First-principles data

GGA-PBE gives RaPt2 in P6/mmm, no. 191 a magnetic moment per atom of 0.0 μ_B/atom.

Our DFT code (PBEsol) predicts that HfO2: monoclinic HfO2 with 1 O and 2 Ta added, and 2 Hf removed, in charge state +1, structure d567ca has an E − E_start of -0.06 eV.

VASP (PBEsol with hybrid band edges) gives Be-doped GaAs (10^18.5 cm⁻³) grown at 900 °C with an anion share of 0.5 a log₁₀ of the valence-band hole concentration in cm⁻³ of 18.50, an acceptor ionization energy E_A of 0.0202 eV, a log₁₀ solid solubility (cm⁻³) of 20.20 and a chemical-potential supersaturation of -0.786 eV.

r²SCAN predicts that Pd4PtSnP in Pmma, no. 51 has a cell volume per atom of 16 Å^3/atom.

Our DFT code (PBEsol) gives MgO: MgO with 1 C, 2 O, 1 Ti and 1 H added, and 1 Mg removed, in charge state +1, structure 6dda34 an E − E_start of -10.69 eV.

r2SCAN+rVV10 predicts that AuInCl6 in C2 (no spin) has a mass per unit volume of 4.17 g/cm3 and an E_coh per atom of 2.71 eV atom⁻¹.

r²SCAN predicts that SrSi2O5 in Pmn21, no. 31 has a formation enthalpy of -3.1 eV atom⁻¹.

r2SCAN+U ΔSCF gives KMgP in P4/nmm a ΔE_Stokes(Eu²⁺) of 0.36 eV.

r2SCAN+rVV10 predicts that Cs2Ag2ZrTe4 in C222 has a magnetic moment per atom of 0.0 μ_B/atom.

r2SCAN+U predicts that Sr2CoO4 in I4/mmm, no. 139 has a formation enthalpy of -2.3 eV atom⁻¹.

Our DFT code (PBE) predicts that the NbC/AlN/GaN heterostructure at +0% strain with 12 monolayers of AlN and In in atomic layer 2 of the channel (remark: planes in order from the GaN) has a sheet density of 21.0 10¹²/cm², an average Φ_B of 1.99 eV, a lowest buckling distance among the nitride planes of 0.58 Å, a depth of the confined electron gas of 3.83 Å and an energy splitting between quantized subbands of 0.822 eV.

r2SCAN+rVV10 gives a (100) slab of Sc3BeBi in Pm-3m, no. 221 a surface energy γ of 1.2 J/m².

r2SCAN+rVV10 gives Mg2InNbO6 in P-1, no. 2 a magnetic moment per atom of 0.0 μ_B/atom.

r2SCAN+U predicts that BaBiVO6 in P3, no. 143 has a formation enthalpy of -2.1 eV atom⁻¹.

r2SCAN+rVV10 predicts that the (11-20) surface of KGeSiH in P3m1 has a surface energy γ of 0.9 J/m².

HSE gives RbOH in Pnma a calculated energy band gap of 5.0 eV.

r2SCAN+rVV10 predicts that LiInGeO4 in P4122, no. 91 has a magnetic moment per atom of 0.0 μ_B/atom.

VASP (PBEsol with hybrid band edges) predicts that AlAs–GaAs alloy (45% GaAs) doped with Be to 10^19.65 cm⁻³ and grown at 700 °C at anion share 0.5 has a log₁₀ of the valence-band hole concentration in cm⁻³ of 18.94, an acceptor ionization energy E_A of 0.0470 eV and a chemical-potential supersaturation of 0.0942 eV.

VASP (PBE, one k-point) predicts that 2 µm thick silicon with 1 × 10¹⁵ cm⁻³ background doping and Te–Sn centers has a first defect level above the valence band maximum of 0.473 eV, a depth of the last level below the conduction band edge of 0.443 eV and a log10 dark current of -15.3 A/cm².

HSE gives CuAu-ordered CuAlS2 a calculated minimum vertical gap between the valence and conduction bands of 2.76 eV. Experimentally, CuAlS2 (I-42d) has a band gap of 3.45 eV.

HSE gives KLuSnO4 in Pnma, no. 62 a calculated energy band gap of 3.7 eV.

Our DFT code (LDA, rigid bands) predicts that H/Ge1Si2Ge2/H under 0.35% tensile strain at an electron density of 1.5×10¹³ cm⁻² has a Stark-effect gap shift ΔE_g of -119 meV.

r2SCAN+U gives Ba2CeNiO6 in Fm-3m a magnetic moment per atom of 0.0 μ_B/atom.

HSE predicts that CeRhAs in Pnma, no. 62 has a calculated minimum vertical gap between the valence and conduction bands of 0.61 eV.